Calculated properties

elementary step AlH$_{2}$(CH$_{3}$O)* → AlH$_{2}$* + CH$_{3}$O* on the Al-terminated D0₂₃-ZrAl$_{3}$(110) slab
functional: rev-vdW-DF2
remark: this method puts whole depositions too far uphill
reaction energy with each species adsorbed separately: 0.25 eV

surface-fluorinated α-Al$_{2}$O$_{3}$(0001), 10.2 F nm⁻², ligand transfer F* + Al(CH3)3 → CH3* + AlF(CH3)2, which hands CH3 to a top Al atom (originally bonded to 2 O and 2 F; already with 1 CH3 in place of as many F), 1.37 nm² supercell
functional: HSE06-D3(BJ)//r2SCAN+rVV10
remark: not checked against measurements; the ligand ends on another atom; the starting surface has a lower form
energy of reaction between the separated reactants and the separated products: -0.43 eV

reaction acac* → CH$_{3}$C(O)CC(CH$_{3}$)O* + H* on Co/Si-terminated CoSi$_{2}$(110), acac: acetylacetonate
functional: optB88-vdW//rev-vdW-DF2
remark: not checked against measurements; the surface itself rearranges
reaction energy with each species adsorbed separately: 0.20 eV

reaction Al(CH3)2(Cp)* → Al(CH3)2* + (Cp)* on Al-terminated Ni2Al3(10-11)
functional: RPBE//rev-vdW-DF2
remark: this method puts whole depositions too far uphill; an adsorbate's ring lies on the surface, and has nearly left its metal
reaction energy with each species adsorbed separately: -0.71 eV